Computed values

an unsupported (001) nanosheet comprising 6 cationic layers of m-ZrO$_{2}$ (P21/c) (dopants in the second cation layer: 1 Mg for Zr and 1 O vacancy in a bare 2×1 cell of 54 Å²) was studied in r²SCAN+rVV10 (remark: not checked against measurements; the k-mesh can miss a band edge), where its IE (dopant-side face) equals 8.00 eV, its far-side ionization potential (IP) equals 8.12 eV, its electron affinity of the surface near the dopants equals 3.68 eV, its electron affinity (EA) at the face farther from the dopants equals 3.80 eV and its calculated band gap (counting any surface states) equals 4.32 eV.

Within r²SCAN+rVV10, an unsupported 6-cation-layer slab model of the rutile (P42/mnm) TiO$_{2}$ (110) surface (dopants in the second cation layer: 2 In for Ti and 1 O vacancy in a bare 2×1 cell of 38 Å²) (remark: not checked against measurements; the k-mesh can miss a band edge) is found to have an IE (dopant-side face) of 7.24 eV, a far-side ionization potential (IP) of 7.58 eV, an electron affinity of the surface near the dopants of 4.93 eV, an electron affinity (EA) at the face farther from the dopants of 5.28 eV and a calculated band gap (counting any surface states) of 2.30 eV.

Within HSE06 on r²SCAN+rVV10 geometries, a free-standing (010) film of 6 cation layers cut from non-polar orthorhombic (Pbcn) ZrO2 (indexed on a 5.0 × 5.6 × 5.2 Å cell, with 2 H2O taken up on each face per 26 Å² cell) (remark: this method missed its lab check; the Pbcn crystal isn't quite a minimum; it may have no barrier to the lower form; sensitive to the arrangement of H; only metastable; the k-mesh can miss a band edge) is found to have an ionization energy from the bulk VBM averaged over both surfaces of 7.04 eV.

Within one-shot HSE06 on r²SCAN+rVV10 orbitals and geometries, an unsupported (111) nanosheet comprising 6 cationic layers of m-Hf$_{0.5}$Zr$_{0.5}$O$_{2}$ (P21/c) (Hf/Zr planar ordering, bare, 2 Y_Hf and 1 V_O per 49 Å² cell, dopants in the central layers) (remark: not checked against measurements; the k-mesh can miss a band edge) is found to have an ionization potential (IP) at the face with the higher vacuum level of 7.87 eV, an IP (surface with the lower vacuum level) of 7.63 eV, an electron affinity of the surface with the higher vacuum level of 2.68 eV, a depth of the conduction band minimum below the lower of the two surface vacuum levels of 2.44 eV and a calculated band gap (counting any surface states) of 5.19 eV.

Within one-shot HSE06 on r²SCAN+rVV10 orbitals and geometries, the 5-cation-layer unsupported (011) slab of polar Pmn2_1 HfO$_{2}$ (indexed on a 3.4 × 5.1 × 3.8 Å cell, at -3% biaxial strain, bare, faces named by its polarization as cut) (remark: not checked against measurements; the film left that phase as it relaxed, and what it became depends on the search; the k-mesh can miss a band edge) is found to have an ionisation energy of the positively polarised face of 7.99 eV, an ionisation energy at the polarisation's negative face of 7.99 eV, an electron affinity of the positive polar surface of 2.25 eV, an E$_{vac}$ − E$_{CBM}$ at the negative polar face of 2.25 eV and a calculated band gap (counting any surface states) of 5.74 eV.

an unsupported (-111) nanosheet comprising 6 cationic layers of m-ZrO$_{2}$ (P21/c) (each face with 2 H$_{2}$O taken up, 2 Al-for-Zr substitution plus 1 O vacancy per 44 Å² cell, dopants at the surface) was studied in one-shot HSE06 on r²SCAN+rVV10 orbitals and geometries (remark: not checked against measurements; includes a lasting rearrangement of the host; sensitive to the arrangement of H; the k-mesh can miss a band edge), where its IE (dopant-side face) equals 6.61 eV, its far-side ionization potential (IP) equals 7.34 eV, its electron affinity of the surface near the dopants equals 1.23 eV, its electron affinity (EA) at the face farther from the dopants equals 1.96 eV and its calculated band gap (counting any surface states) equals 5.38 eV.

Within r²SCAN+rVV10, a free-standing (110) film of 6 cation layers cut from rutile (P42/mnm) TiO2 (2×1 cell, bare, doped with 2 Ga for Ti and 1 O vacancy per 38 Å² cell, dopants in the middle layers) (remark: not checked against measurements; the k-mesh can miss a band edge) is found to have an ionization potential (IP) at the face with the higher vacuum level of 7.74 eV, an IP (surface with the lower vacuum level) of 7.36 eV, an electron affinity of the surface with the higher vacuum level of 5.72 eV, a depth of the conduction band minimum below the lower of the two surface vacuum levels of 5.34 eV and a calculated band gap (counting any surface states) of 2.02 eV.

Within one-shot HSE06 on r²SCAN+rVV10 orbitals and geometries, a free-standing wurtzite (P6_3mc) AlN(10-10) slab with 6 cation layers (p(3×2), clean surfaces, 1 Lu on Al sites per 92 Å², dopants in the central layers) (remark: not checked against measurements; the k-mesh can miss a band edge; 4f levels left out) is found to have an ionization potential (IP) at the face with the higher vacuum level of 6.46 eV, an IP (surface with the lower vacuum level) of 6.39 eV, an electron affinity of the surface with the higher vacuum level of 2.52 eV, a depth of the conduction band minimum below the lower of the two surface vacuum levels of 2.45 eV and a calculated band gap (counting any surface states) of 3.94 eV.

Within one-shot HSE06 on r²SCAN+rVV10 orbitals and geometries, an unsupported (-111) nanosheet comprising 6 cationic layers of m-Hf$_{0.5}$Zr$_{0.5}$O$_{2}$ (P21/c) (Hf and Zr in alternate planes, with 2 H2O taken up on each face, doped with 1 La for Hf and 1 interstitial H per 44 Å² cell, dopants in the outermost cation layer at the face with the higher vacuum level before doping) (remark: not checked against measurements; sensitive to the arrangement of H; the k-mesh can miss a band edge) is found to have an IP (face with the higher vacuum level prior to doping) of 7.11 eV, a vacuum level minus VBM at the face whose vacuum level was lower before doping of 7.29 eV, an EA on the side with the higher vacuum level before dopant incorporation of 1.60 eV, an electron affinity of the surface that had the lower vacuum level before doping of 1.78 eV and a calculated band gap (counting any surface states) of 5.51 eV.

Within r²SCAN+rVV10, a free-standing (110) film of 6 cation layers cut from rutile (P42/mnm) TiO2 (2×1 cell, bare, doped with 1 Ca for Ti and 1 O vacancy per 38 Å² cell, dopants in the middle layers) (remark: not checked against measurements; the k-mesh can miss a band edge) is found to have an ionization potential (IP) at the face with the higher vacuum level of 7.77 eV, an IP (surface with the lower vacuum level) of 7.39 eV, an electron affinity of the surface with the higher vacuum level of 5.58 eV, a depth of the conduction band minimum below the lower of the two surface vacuum levels of 5.20 eV and a calculated band gap (counting any surface states) of 2.19 eV.

Within one-shot HSE06 on r²SCAN+rVV10 orbitals and geometries, a free-standing (-111) film of 6 cation layers cut from monoclinic (P21/c) ZrO2 (bare, doped with 1 Zn for Zr and 1 O vacancy per 44 Å² cell, dopants in the middle layers) (remark: not checked against measurements; the k-mesh can miss a band edge) is found to have an ionization potential (IP) at the face with the higher vacuum level of 7.59 eV, an IP (surface with the lower vacuum level) of 7.20 eV, an electron affinity of the surface with the higher vacuum level of 2.69 eV, a depth of the conduction band minimum below the lower of the two surface vacuum levels of 2.30 eV and a calculated band gap (counting any surface states) of 4.90 eV.

a freestanding Hf$_{0.5}$Zr$_{0.5}$O$_{2}$ membrane with (111) faces and 2 cation layers, derived from the centrosymmetric Pbcn polymorph (Miller indices referred to a 4.9 × 5.7 × 5.2 Å cell, alternating Hf and Zr planes, clean surface) was studied in one-shot HSE06 on r²SCAN+rVV10 orbitals and geometries (remark: this method missed its lab check; it may have no barrier to the lower form; only metastable; the k-mesh can miss a band edge), where its IE from the bulk valence band edge (higher-E$_{vac}$ face) equals 8.33 eV and its bulk-based ionization potential (IP) of the surface with lower E$_{vac}$ equals 8.11 eV.

Within one-shot HSE06 on r²SCAN+rVV10 orbitals and geometries, a free-standing wurtzite (P6_3mc) GaN(10-10) slab with 6 cation layers (p(2×1), clean surfaces, 1 Al on Ga sites per 33 Å², dopants in the central layers) (remark: not checked against measurements; the k-mesh can miss a band edge) is found to have an ionization energy averaged over both surfaces of 6.51 eV, an electron affinity E$_{vac}$ − E$_{C}$ (avg. of both sides) of 3.60 eV and a calculated band gap (counting any surface states) of 2.92 eV.

an unsupported 6-cation-layer slab model of the rutile (P42/mnm) TiO$_{2}$ (110) surface (p(2×1), clean surfaces, 1 Ge on Ti sites per 38 Å², dopants in the central layers) was studied in r²SCAN+rVV10 (remark: not checked against measurements; the k-mesh can miss a band edge), where its ionization energy averaged over both surfaces equals 7.61 eV, its electron affinity E$_{vac}$ − E$_{C}$ (avg. of both sides) equals 5.33 eV and its calculated band gap (counting any surface states) equals 2.28 eV.

an unsupported (-111) nanosheet comprising 6 cationic layers of m-ZrO$_{2}$ (P21/c) (2 H$_{2}$O per face per 44 Å² cell, 1 Sr_Zr and 1 O vacancy, second-layer cation dopants) was studied in r²SCAN+rVV10 (remark: not checked against measurements; sensitive to the arrangement of H; the k-mesh can miss a band edge), where its IE (dopant-side face) equals 6.03 eV, its far-side ionization potential (IP) equals 6.64 eV, its electron affinity of the surface near the dopants equals 2.14 eV, its electron affinity (EA) at the face farther from the dopants equals 2.76 eV and its calculated band gap (counting any surface states) equals 3.89 eV.

an unsupported (-111) nanosheet comprising 6 cationic layers of m-ZrO$_{2}$ (P21/c) (clean film with 2 In on the Zr sublattice and 1 O vacancy per cell (A = 44 Å²), In in the cation layer nearest the vacuum) was studied in one-shot HSE06 on r²SCAN+rVV10 orbitals and geometries (remark: not checked against measurements; the k-mesh can miss a band edge), where its IE (dopant-side face) equals 7.11 eV, its far-side ionization potential (IP) equals 7.60 eV, its electron affinity of the surface near the dopants equals 2.96 eV, its electron affinity (EA) at the face farther from the dopants equals 3.45 eV and its calculated band gap (counting any surface states) equals 4.15 eV.